Si on Ga's site near the interface of amorphous Al2O3 on amorphous InGaZnO4, 0.3 Å into the amorphous InGaZnO4 from interface 2, at a site bonded to 5 O
functional: r2SCAN
remark: one site in one model; shallow levels aren't counted
stable charge state at the VBM of amorphous InGaZnO<sub>4</sub>: 3 e
charge state of lowest formation energy at the conduction band minimum of amorphous InGaZnO<sub>4</sub>: 1 e